Relaxed structures from a DFT study of Ti on Si's site near the interface of SiO2 on Si0.75Ge0.25(001) strained to Si

They can include metastable forms and reference structures, such as a clean host or a free molecule. Learned potentials proposed many of the starting structures, and made any amorphous part.

A periodic cell (Ge40H12O138Si225Ti), relaxed in HSE06:
416
Lattice="10.8886 10.8886 0 -10.8886 10.8886 0 0.5327 0.1803 30.2467" pbc="T T T"
O -8.062 8.196 0.181
O 2.827 8.195 0.174
O -2.553 2.708 0.28
O -2.553 13.599 0.277
Si 1.67 7.101 0.611
Si -6.943 9.318 0.649
Si 3.948 9.316 0.644
Si -6.476 15.017 0.64
Si 4.416 15.012 0.641
Si 1.669 17.988 0.613
Si 1.283 1.277 0.73
Si 1.288 12.161 0.716
Si -3.424 7.376 0.786
Si -1.733 9.109 0.759
Si -3.63 12.454 0.776
Si 7.258 12.45 0.774
Si -3.425 18.26 0.786
Si -1.735 19.991 0.762
Si -1.442 3.781 0.861
Si -1.439 14.669 0.858
Si 2.833 5.425 1.863
Si 2.833 16.31 1.861
Si -2.565 5.521 1.993
Si -5.297 8.203 1.958
Si 0.102 8.203 1.976
Si 5.593 8.202 1.957
Si -8.063 10.919 1.985
Si 2.827 10.919 1.98
Si -2.563 16.407 1.992
Si 0.101 19.088 1.979
Si 8.304 10.848 2.105
Si -2.586 10.851 2.106
Si -5.207 13.654 2.054
Si 5.684 13.651 2.056
Si 0.069 2.622 2.192
Si 0.067 13.498 2.183
Si 1.522 4.077 3.327
Si -6.676 6.78 3.269
Si 4.215 6.782 3.269
Si 1.479 9.547 3.349
Si -6.673 12.293 3.324
Si 4.215 12.291 3.324
Si 1.52 14.958 3.32
Si -3.89 4.142 3.403
Si -1.181 6.807 3.383
Si -9.412 9.545 3.352
Si 6.866 9.55 3.412
Si -4.023 9.551 3.413
Si -3.89 15.032 3.401
Si -1.181 17.693 3.384
Si -1.263 12.173 3.519
Si 9.627 12.172 3.518
Si -8.011 8.169 4.665
Si -2.583 8.187 4.716
Si 2.879 8.171 4.663
Si -8.004 13.647 4.718
Si 2.883 13.644 4.717
Ge -5.345 16.338 4.745
Ge 5.541 16.336 4.747
Si -2.583 19.073 4.716
Si -2.571 2.753 4.781
Ge 0.154 5.414 4.761
Ge 0.134 10.822 4.838
Ge -5.373 10.915 4.784
Ge 5.516 10.913 4.783
Si -2.572 13.643 4.781
Ge 0.154 16.296 4.758
Ge 0.132 21.71 4.84
Ge -3.937 6.836 6.147
Ge 1.547 6.831 6.133
Si -6.723 9.503 6.134
Si 4.166 9.503 6.135
Ge -3.937 17.725 6.149
Ge 1.543 17.715 6.134
Si -1.215 4.059 6.17
Si -1.267 9.48 6.186
Ge -9.363 12.28 6.152
Ge -3.952 12.297 6.175
Ge 1.525 12.28 6.154
Ge 6.936 12.293 6.175
Si -1.216 14.947 6.172
Si -6.685 14.968 6.152
Si 4.199 14.966 6.153
Si -1.269 20.366 6.187
Si -2.572 5.423 7.516
Si 2.884 5.442 7.539
Si -5.34 8.197 7.524
Si 0.124 8.156 7.525
Si 5.548 8.196 7.526
Si -8.033 10.868 7.53
Si -2.586 10.884 7.541
Si 2.857 10.867 7.53
Si 8.301 10.879 7.543
Si -5.332 13.649 7.547
Si 5.553 13.645 7.545
Si -2.572 16.312 7.519
Si 2.879 16.328 7.542
Si 0.12 19.04 7.528
Si 0.131 2.726 7.554
Si 0.13 13.614 7.556
Si 1.527 4.065 8.882
Si -1.227 6.792 8.866
Si 4.211 6.83 8.903
Si -3.961 9.533 8.884
Si 1.489 9.508 8.879
Si 6.926 9.529 8.889
Si -6.696 12.271 8.86
Si -1.249 12.26 8.91
Si 4.192 12.268 8.863
Si 9.641 12.258 8.906
Si -3.927 14.968 8.893
Si 1.522 14.953 8.888
Si 6.961 14.964 8.887
Si -1.232 17.679 8.875
Si 4.209 17.72 8.901
Si 1.487 20.396 8.877
Si -2.581 8.161 10.205
Si -2.59 19.044 10.218
Ge 0.131 5.409 10.253
Si 2.853 8.192 10.271
Ge -5.351 10.915 10.257
Ge 0.115 10.858 10.28
Ge 5.535 10.909 10.262
Si -7.999 13.624 10.262
Si -2.585 13.632 10.293
Si 2.887 13.619 10.263
Si 8.302 13.627 10.286
Ge -5.303 16.328 10.282
Ge 0.125 16.294 10.265
Ge 5.585 16.325 10.272
Si 2.853 19.083 10.27
Ge 0.114 21.746 10.279
Si -1.281 9.471 11.63
Si 9.604 9.471 11.631
Si -1.222 4.065 11.671
Ge -3.897 6.826 11.671
Ge 1.519 6.788 11.675
Si -6.716 9.568 11.658
Si 4.169 9.562 11.664
Ge -9.35 12.254 11.662
Ge -3.993 12.302 11.705
Ge 1.535 12.254 11.669
Ge 6.898 12.297 11.704
Si 4.23 14.95 11.67
Si -6.661 14.954 11.677
Si -1.228 14.954 11.694
Ge -3.906 17.715 11.698
Ge 1.52 17.677 11.676
Si 0.149 2.719 13.017
Si 0.051 8.107 13.005
Si -5.32 8.233 12.961
Si 5.55 8.232 12.989
Si -2.649 10.816 12.976
Si 8.235 10.809 12.984
Si 0.151 13.605 13.035
Si 0.049 18.997 13.003
Si -2.536 5.428 13.063
Si 2.92 5.418 13.062
Si -8.022 10.9 13.111
Si 2.86 10.89 13.113
Si -2.546 16.314 13.096
Si 2.927 16.305 13.054
Si -5.354 13.674 13.158
Si 5.536 13.67 13.151
Si -1.276 12.179 14.24
Si 9.62 12.182 14.226
Si 1.426 9.434 14.309
Si 4.296 17.764 14.33
Si 1.433 20.326 14.295
Si 1.55 4.042 14.385
Si 4.264 6.879 14.362
Si -4.003 9.515 14.399
Si 6.879 9.515 14.419
Si 1.563 14.935 14.39
Si -1.243 6.793 14.48
Si -6.712 12.302 14.542
Si 4.176 12.292 14.531
Si -3.911 15.019 14.497
Si 6.999 15.023 14.461
Si -1.239 17.692 14.493
Si 0.013 10.759 15.577
Si 10.904 10.76 15.562
Si 2.846 19.047 15.645
Si 2.807 8.154 15.693
Si -2.514 13.532 15.691
Si 8.381 13.542 15.668
Ge 0.203 5.396 15.793
Ge -5.077 5.745 15.806
Ge 5.765 5.738 15.841
Si -2.624 8.209 15.787
Si 8.251 8.199 15.81
Ge 0.219 16.301 15.799
Si 3 2.956 15.925
Ge -5.306 10.902 15.87
Ge 5.571 10.913 15.885
Si 3.026 13.837 15.917
O -9.829 11.752 16.337
O 1.067 11.775 16.308
Si -0.811 3.604 16.965
Si 9.388 9.787 17.041
Si -0.811 14.511 16.958
Si 4.263 15.45 17.017
Si 1.899 17.442 17.047
Si 4.182 4.589 17.056
Si 1.805 6.57 17.101
Si -6.916 9.598 17.07
Si 3.963 9.604 17.087
Si -1.478 9.754 17.065
Si -3.604 12.036 17.126
Si 7.278 12.079 17.114
O 2.309 2.62 17.431
Si 0.814 12.91 17.436
O 2.323 13.518 17.421
Si 0.808 1.995 17.468
Ge -3.942 7.179 17.502
Ge 6.93 7.156 17.521
O 3.013 5.599 17.625
O -2.525 10.9 17.62
O 8.355 10.942 17.587
O 3.092 16.459 17.562
H -7.861 10.523 17.751
H 3.029 10.53 17.782
H -1.264 3.999 18.309
O -5.925 14.822 18.321
H -1.268 14.88 18.309
O 5.053 14.858 18.307
O 1.098 7.22 18.413
O -0.898 8.964 18.378
O -4.146 12.856 18.426
O 6.822 12.915 18.437
O 1.29 18.111 18.398
O -0.908 19.93 18.376
Si -5.547 8.569 18.61
Si 5.335 8.568 18.623
O 0.35 1.231 18.82
O 0.32 12.151 18.775
Si -4.644 14.239 19.096
Si 6.338 14.306 19.098
O -3.326 4.484 19.151
O -1.289 6.435 19.2
Si -0.253 7.691 19.15
O -3.416 15.295 19.151
O -1.352 17.16 19.245
Ti -0.189 18.558 19.271
Si -2.864 6.033 19.392
O -4.98 9.876 19.446
Si -2.937 16.831 19.397
O 5.915 9.875 19.45
O -6.104 7.541 19.767
O 4.752 7.557 19.785
Si 0.028 1.319 20.397
Si 0.041 12.184 20.36
O 0.163 8.192 20.628
O -5.13 13.96 20.592
O 5.844 14.035 20.596
O -1.546 12.137 20.733
O 9.324 12.106 20.727
O 0.598 2.735 20.887
Si -5.253 10.428 20.949
Si 5.644 10.439 20.948
O 0.687 13.549 20.895
O 0.297 19.171 20.891
O -3.119 6.319 20.983
O 0.7 10.83 20.972
O -6.296 11.654 21.043
O 4.669 11.72 21.019
O -3.221 17.175 20.97
O -10.151 10.938 21.126
O 3.189 2.955 21.279
O 3.267 13.905 21.262
Si -6.286 7.679 21.375
Si 4.558 7.715 21.39
O 7.061 10.88 21.55
O -3.854 10.962 21.524
Si -6.243 13.212 21.48
Si 4.725 13.274 21.468
O 1.598 5.039 21.625
Si 0.034 9.485 21.587
O 1.598 15.916 21.633
O 3.034 7.328 21.747
O 3.074 18.196 21.723
Si 1.728 3.419 21.803
O -5.893 9.197 21.792
O 4.928 9.245 21.783
O -1.549 9.757 21.812
Si -2.3 11.189 21.821
Si 1.789 14.295 21.798
Si 0.119 20.49 21.804
Si 8.59 11.206 21.867
O 9.41 9.819 21.989
O -5.341 6.671 22.2
O 5.502 6.728 22.239
Si -3.844 6.118 22.423
Si -3.912 16.998 22.424
Si 2.325 6.132 22.565
Si 2.325 17.032 22.553
O -3.879 4.568 22.907
O -3.972 15.441 22.876
O 0.75 9.204 22.996
O -5.727 13.406 23.003
O 5.227 13.452 22.997
O 0.817 20.245 23.235
O 1.417 2.92 23.302
O -2.168 11.857 23.277
O 8.655 11.976 23.274
O 1.51 13.778 23.297
O 3.452 5.29 23.362
O 3.441 16.203 23.375
O -3.153 6.981 23.606
O 1.325 17.686 23.625
O -3.179 17.831 23.602
O 1.329 6.748 23.667
Si -4.736 14.377 23.836
Si 6.194 14.423 23.861
H 1.949 14.189 24.046
H 1.878 3.303 24.052
Si 0.657 8.12 24.182
Si 0.654 19.005 24.26
O -0.865 7.796 24.523
O -0.891 18.671 24.47
Si -2.811 12.108 24.726
O -3.716 13.446 24.666
Si 8.054 12.142 24.754
O 7.154 13.486 24.757
Si 3.892 5.133 24.896
O -5.601 15.225 24.908
O 5.309 15.293 24.896
Si 3.893 16.05 24.903
Si -2.312 18.123 24.934
Si -2.296 7.244 24.953
O -3.7 10.812 25.162
O 7.18 10.823 25.154
O 2.703 4.239 25.548
O 1.378 8.697 25.486
O 4.05 6.578 25.579
O 2.723 15.128 25.552
O 4.021 17.491 25.602
O -1.579 12.364 25.739
O 1.307 19.4 25.665
O -2.143 5.841 25.761
O 9.304 12.352 25.755
O -2.143 16.734 25.761
O -2.941 8.381 25.917
O 7.936 8.383 25.889
O -5.45 8.84 25.968
O 5.428 8.844 25.966
H -8.122 10.556 26.032
H 2.852 10.644 26.136
Si -4.009 9.572 26.165
Si 6.871 9.576 26.153
O 0.756 2.687 26.407
O 0.755 13.589 26.403
Si -6.342 7.683 26.686
Si 4.535 7.675 26.665
Si -8.759 9.423 26.714
Si 2.149 9.474 26.671
Si -0.741 2.245 26.88
Si 2.024 3.578 26.854
Si -0.742 13.142 26.871
Si 2.027 14.473 26.854
O -1.523 3.629 27.223
Si -1.906 5.208 27.232
O -1.53 14.521 27.221
Si -1.912 16.101 27.232
O -7.613 8.44 27.341
O 3.234 8.413 27.284
O -7.759 13.533 27.562
O 3.126 13.536 27.569
O -3.975 10.206 27.661
O 6.915 10.206 27.652
O -5.582 15.057 27.666
O 5.311 15.052 27.665
O 1.619 4.778 27.842
O -5.478 6.844 27.778
O 5.39 6.85 27.778
O 1.083 9.975 27.783
O 1.619 15.677 27.837
O 1.121 20.887 27.84
O -0.696 6.044 27.94
O -0.703 16.933 27.945
O -5.525 12.356 28.007
O 5.362 12.352 28.002
O -3.274 5.382 28.063
O -0.558 12.081 28.088
O 10.332 12.079 28.102
O -3.284 16.282 28.057
Si -6.321 13.736 28.261
Si 4.57 13.733 28.26
Si 6.035 16.347 28.341
Si -4.863 16.355 28.339
Si -4.735 11.141 28.74
Si 6.155 11.138 28.734
Si 0.582 5.543 28.807
Si 0.123 10.784 28.799
Si 11.008 10.788 28.828
Si 0.58 16.435 28.806
O 9.913 9.749 29.428
O -0.971 9.758 29.426
O 1.397 6.735 29.527
O 1.394 17.628 29.527
H -3.17 7.315 29.6
O -5.774 10.213 29.566
O 5.118 10.207 29.559
H -3.17 18.2 29.6
O -3.661 11.841 29.714
O 7.227 11.84 29.709
O 4.4 14.046 29.84
O -6.497 14.052 29.84
O 0.017 4.484 29.876
O 0.023 15.372 29.874
O -5.111 16.268 29.944
O 5.783 16.261 29.946
H 2.372 2.368 29.976
H 2.379 13.279 29.988
O 0.946 11.26 30.1
O -9.986 11.268 30.151
